[r²SCAN+rVV10] clean Ir(111), N atom (in N2; bonded to N) of reacted N2O (split into N2 (on Ir) and O (on Ir)), 0.98 nm⁻² coverage (remark: other products may be lower): bond length N-N = 1.11 Å, height above the adsorbate-free surface's top heavy atom = 3.2 Å
[RPBE at r²SCAN's lattice] m-HfO2, N_{i}-N_{i} pair, Ci-symmetric center with net charge -1: bond length N-N (at the defect) = 1.167 Å
[r²SCAN+rVV10] clean (100) surface of TiN, N atom (in N2; bonded to N) of reacted N2O (split into N2 (on Ti) and O (on Ti)), 0.86 nm⁻² coverage (remark: other products may be lower): bond length N-N = 1.10 Å, height above the adsorbate-free surface's top heavy atom = 3.2 Å
[r2SCAN] wurtzite GaN (space group P63mc), Si on Ga's site next to interstitial N, charge 0, Cs symmetry: bond length N-N (at the defect) = 1.446 Å, bond length Si-N (the shortest at the defect) = 1.661 Å, net spin moment = 0 μB
[r²SCAN+rVV10] bare Pnma-NiSi(010) (shortest cell edge along b), N atom (bonded to N, and to Si and Ni of the surface) of intact adsorbed N2O, 0.89 nm⁻² coverage (remark: the thin slab distorts; the surface is metastable, as it has a lower form; at best metastable, as a reacted form is lower; a bond of the surface opens): bond length N-N = 1.31 Å, bond length N-Si (to the surface) = 1.79 Å, bond length N-Ni (to the surface) = 1.93 Å, height above the adsorbate-free surface's top heavy atom = 1.1 Å
[PBEsol at r²SCAN's lattice] monoclinic O2Zr (space group P21/c), N_{O}-N_{O} pair, C1-symmetric defect at the 3-fold O site, q = +3: bond length N-N (at the defect) = 1.181 Å
[r²SCAN+rVV10] clean Mo(110), N atom (bonded to N, and to 3 Mo of the surface; one of 2 alike) of intact adsorbed N2, 0.89 nm⁻² coverage: bond length N-N = 1.31 Å, shortest bond length N-Mo (to the surface) = 2.06 Å, longest bond length N-Mo (to the surface) = 2.19 Å, height above the adsorbate-free surface's top heavy atom = 1.3 Å
[r²SCAN+rVV10] clean Ru(0001), N atom (in N2; bonded to N) of reacted N2O (split into N2 (on Ru) and O (on Ru)), 0.99 nm⁻² coverage (remark: other products may be lower): bond length N-N = 1.11 Å, height above the adsorbate-free surface's top heavy atom = 3.2 Å
[r²SCAN+rVV10] silicon (100) surface (2×1) whose dimers each carry one hydrogen atom and one OH group, with all the groups on the same side of the row, N atom (in N2, which has no bond to the surface; bonded to N; one of 2 alike) of reacted N2O (split into N2 (with no bond to the surface) and O (on Si)), 0.85 nm⁻² coverage (remark: other products may be lower): bond length N-N = 1.09 Å, height above the adsorbate-free surface's top heavy atom = 2.2 Å
[r²SCAN+rVV10] adsorbate-free CoSi2(111) cut to expose an intact Si-Co-Si sandwich layer, N atom (bonded to N) of intact adsorbed N2, 0.91 nm⁻² coverage: bond length N-N = 1.11 Å, height above the adsorbate-free surface's top heavy atom = 2.7 Å
[r²SCAN+rVV10] clean (001)-oriented C54 TiSi2 surface, N atom (bonded to N, and to Si and 2 Ti of the surface; one of 2 alike) of intact adsorbed N2, 0.64 nm⁻² coverage (remark: the thin slab distorts; the surface is metastable, as it has a lower form; a bond of the surface opens): bond length N-N = 1.41 Å, bond length N-Si (to the surface) = 1.76 Å, shortest bond length N-Ti (to the surface) = 2.05 Å, longest bond length N-Ti (to the surface) = 2.27 Å, height above the adsorbate-free surface's top heavy atom = 0.4 Å
[r2SCAN] 4H-CSi, N_{C}-N_{i} pair, 4H, q = 0, Cs symmetry: bond length N-N (at the defect) = 1.406 Å, net spin moment = 0 μB
[r²SCAN+rVV10] structurally distorted (100)-oriented cubic TaN with a bare surface, N atom (bonded to N and O, and to Ta of the surface) of intact adsorbed N2O, 0.65 nm⁻² coverage (remark: the thin slab distorts; the surface is metastable, as it has a lower form; at best metastable, as a reacted form is lower): bond length N-N = 1.37 Å, bond length N-O = 1.47 Å, bond length N-Ta (to the surface) = 2.05 Å, height above the adsorbate-free surface's top heavy atom = 1.4 Å